First-principles data

Formula, Space group, Case, Functional, Result, measured
A15 Nb3Ir, -, -, HSEsol, unit-cell edge length a 5.099 Å, a = 5.133 Å (A15)
Gd4GaSbS9, Aea2, r²SCAN-relaxed geometry, PBE0, calculated band gap 3.8 eV, band gap = 2.41 eV (orthorhombic)
C15 LaRh2, Fd-3m, -, DFT-r2SCAN, E_f -0.7 eV atom⁻¹, -
Sr2CaWO6, P21/c, -, "r²SCAN+rVV10, corrected for spin-orbit coupling", E_f -3.1 eV atom⁻¹, -
β-HfB2O5, -, -, RPBE, E_f -2.6 eV atom⁻¹, -
wurtzite CdSe, -, -, revPBE, calculated min. direct gap 0.61 eV, band gap = 1.7 eV (300 K)
LiLuF4, I41/a, -, vdW-DF-cx, E_f -3.8 eV atom⁻¹, -
Rb(H2SeO3)(HSeO3), P2_12_12_1, -, rev-vdW-DF2, E_f -1.1 eV atom⁻¹, -